First-principles data

F6VW (R-3, rhombohedral) by r2SCAN+U -> width of the fully spin-polarized energy window below the VBM 5.26 eV, CBM offset between the two spin channels 1.81 eV
P4V5 (I4/m, tetragonal) by r²SCAN -> cell volume per atom 14 Å3/atom